Simulation summary

* the reaction Si2H6* → SiH3SiH2* + H* on Mo(110) precovered with 2.3 acac per nm², 1.75 nm² cell, acac: acetylacetonate: harmonic transition-state theory on rev-vdW-DF2 (remark: this method missed its lab check on clean surfaces' barriers; the layer has a lower arrangement that the search missed; further bonds break past the saddle) log10 of the reactive sticking probability at 300 °C, assuming no blocking by the layer 0.0
* reaction Ru(tmm)(CO)3* → Ru(CH2C(CH)CH2)(CO)3* + H* on Ru(10-15) precovered with 11.8 H per nm², 1.69 nm² cell, tmm: trimethylenemethane: harmonic transition-state theory on optB88-vdW//rev-vdW-DF2 (remark: the same calculation in rev-vdW-DF2 missed its lab check on clean surfaces' barriers; may be too fast, as any rise to the separated fragments isn't counted) log10 of the reactive sticking probability at 300 °C, assuming no blocking by the layer 0.0
* surface reaction Al(CH₃)₂Cl(a) → Al(CH₃)Cl(a) + CH₃(a) on Al-terminated Al₃Ti(110) with I preadsorbed at 6.4 atoms nm⁻², periodic surface cell of 1.4 square nanometres: harmonic transition-state theory on RPBE//rev-vdW-DF2 (remark: the layer has a lower arrangement that the search missed; the barrier may be too high, as the path starts above the reactants' lowest state; the surface itself rearranges; counts from the reactant's rearranged layer; the top may be too high, as its layer is in a higher form than the reactant's; DFT didn't follow the whole path; may be too fast, as any rise to the separated fragments isn't counted) log10 of the reactive sticking probability at 300 °C, assuming no blocking by the layer -35.3
* reaction Ir(EtCp)(chd)* → Ir(cyclo[CH2CHCHCHCHCH])(EtCp)* + H* on Ir(111) precovered with 5.0 O per nm², 1.61 nm² cell, chd: 1,3-cyclohexadiene: harmonic transition-state theory on r²SCAN+rVV10//rev-vdW-DF2 (remark: the same calculation in rev-vdW-DF2 missed its lab check on clean surfaces' barriers; any barrier to entering the layer is left out; may be too fast, as any rise to the separated fragments isn't counted) log10 of the reactive sticking probability at 300 °C, assuming no blocking by the layer 0.0
* the reaction Al(CH3CH(CH2)CH3)3* → Al(CH3CH(CH2)CH3)2* + CH3CH(CH2)CH3* on Al-terminated RuAl(100) precovered with 1.9 CH3CH(CH2)CH3 per nm², 1.61 nm² cell: harmonic transition-state theory on RPBE//rev-vdW-DF2 (remark: any barrier to entering the layer is left out; may be too fast, as any rise to the separated fragments isn't counted) log10 of the reactive sticking probability at 300 °C, assuming no blocking by the layer -23.0
* H transfer to the surface (SiHCl₃* → SiCl₃* + H*) on the Si-terminated (112) slab of tetragonal MoSi₂ with a preadsorbed Cl layer of 8.1 atoms nm⁻², periodic surface cell of 1.24 square nanometres: harmonic transition-state theory on optB88-vdW//rev-vdW-DF2 (remark: the same calculation in rev-vdW-DF2 missed its lab check on clean surfaces' barriers; the layer has a lower arrangement that the search missed; the surface itself rearranges; the layer rearranges into a higher form than its reference, and a lower one may exist; may include a further rebuilding of the surface; may be too fast, as any rise to the separated fragments isn't counted) log10 of the reactive sticking probability at 300 °C, assuming no blocking by the layer -20.9
* reaction Rh(C2H4)2(acac)* → Rh(C2H4)2* + acac* on Rh(111) precovered with 15.9 Zn per nm², 1.57 nm² cell, acac: acetylacetonate: harmonic transition-state theory on RPBE//rev-vdW-DF2 (remark: DFT didn't follow the whole path; may be too fast, as any rise to the separated fragments isn't counted) log10 of the reaction probability per incident gas molecule at 300 °C -25.7
* reaction Co(tmeda)Cl2* → Co(CH3N(CH2)CH2CH2N(CH3)CH3)Cl2* + H* on Si-terminated CoSi2(111) precovered with 5.4 CH3 per nm², 1.49 nm² cell, tmeda: tetramethylethylenediamine: harmonic transition-state theory on rev-vdW-DF2 (remark: this method missed its lab check on clean surfaces' barriers; the surface itself rearranges; any barrier to entering the layer is left out; may be too fast, as any rise to the separated fragments isn't counted) log10 of the reactive sticking probability at 300 °C, assuming no blocking by the layer -0.1
* the reaction Cu(hfac)(cod)* → Cu(hfac)* + cod* on Al-terminated θ-CuAl2(001) precovered with 3.8 CH3 per nm², 1.83 nm² cell, cod: 1,5-cyclooctadiene, hfac: hexafluoroacetylacetonate: harmonic transition-state theory on optB88-vdW//rev-vdW-DF2 (remark: the same calculation in rev-vdW-DF2 missed its lab check on clean surfaces' barriers; the saddle has no imaginary mode on a rigid slab; the surface itself rearranges; the search may have missed a lower arrangement of the layer; may be too fast, as any rise to the separated fragments isn't counted; further bonds break past the saddle) log10 of the reactive sticking probability at 300 °C, assuming no blocking by the layer 0.0
* formation of Al(CH₃)₂* and Cl* from Al(CH₃)₂Cl* on the Al/Sc-terminated Al₃Sc(111) slab with Br preadsorbed at an areal density of 7.7 nm⁻², periodic surface cell of 1.16 square nanometres: harmonic transition-state theory on RPBE//rev-vdW-DF2 (remark: the saddle has no imaginary mode on a rigid slab; any barrier to entering the layer is left out; the saddle is mainly another motion than the bond's breaking; may be too fast, as any rise to the separated fragments isn't counted) log10 of the reactive sticking probability at 300 °C, assuming no blocking by the layer -22.5
* surface reaction SiHCl₃* → SiCl₃* + H* over MnP-structured RhSi(011), Si-terminated, axes b < a < c, with a preadsorbed Rh density of 20.2 per nm², periodic surface cell of 1.58 square nanometres: harmonic transition-state theory on RPBE//rev-vdW-DF2 (remark: the path may rise further; only an estimate, as no saddle converged; may be too fast, as any rise to the separated fragments isn't counted; further bonds break past the saddle) log10 of the reaction probability per incident gas molecule at 300 °C -8.8
* Al(CH₃)₂Cl* dissociation to Al(CH₃)₂* and Cl* on the Al/Co-terminated CoAl(110) surface at a preadsorbed Al coverage of 14.3 nm⁻², periodic surface cell of 0.91 square nanometres: harmonic transition-state theory on optB88-vdW//rev-vdW-DF2 (remark: the same calculation in rev-vdW-DF2 missed its lab check on clean surfaces' barriers; further bonds break past the saddle) log10 of the reaction probability per incident gas molecule at 300 °C 0.0